DFT results

| Compound | Symmetry | System | Method | Result |
|---|---|---|---|---|
| rhombohedral AgAlLa4Zn2 | R-3m | - | LDA | average DOS within approximately ±0.4 eV of the Fermi level 0.918 states/eV per atom |
| tetragonal Al4Co2NbRu3 | P4mm | neutral vacant Al site (Va_Al) (site 3 of 4), 40-atom cell | r²SCAN+rVV10 | average DOS within approximately ±0.4 eV of the Fermi level 0.552 states/eV per atom; spin polarization around the Fermi energy 2.53 %; net magnetic moment of the simulation cell (spin only) 9.323 Bohr magnetons; largest single-site spin moment (m_max) 1.420 Bohr magnetons |
| orthorhombic ordered Ga0.8Al0.2Sb | F222 | Se-for-Sb substitution (Se_Sb) (site 3 of 3), 1 in 15 | HSE | average DOS within approximately ±0.4 eV of the Fermi level 0.334 states/eV per atom |
| hexagonal LaRh6SbSi3 | P-6m2 | Ge-for-Si substitution (Ge_Si), 1 in 9 | GGA-PBEsol | average DOS within approximately ±0.4 eV of the Fermi level 0.414 states/eV per atom |